We ran CHGNet 0.3.0 (machine-learned potential) on In2SnGeGa2Se6 (Amm2, No. 38) and found that its volume per atom is 25.4 Å³ per atom.